PET-MAD-S 1.6 (machine-learned potential) gives VSiC2 (P3m1, No. 156) an elastic constant C44 of 80.97 GPa.
DFT (PBE) predicts that the (0001) face of corundum-type indium(III) sulfide (11.9 Å film) has a mean distance to the nearest neighbour of 2.584 Å, a distance between the film's outermost nuclei of 9.131 Å and a shortest distance between two atoms of 2.510 Å.
PBE+D3 gives Zn substituting for Al (site 1 of 3) in LiCu3Al4O8 (C2) (1 in 8) a calculated widest gap near the Fermi level of 1.260 eV and a calculated gap between filled and empty levels of 0.000 eV.
MACE-MPA-0 (machine-learned potential) predicts that the point defect Ni(Al)^0 in B2 nickel monoaluminide (32-atom cell, Ni-rich) has a formation energy of -0.42 eV.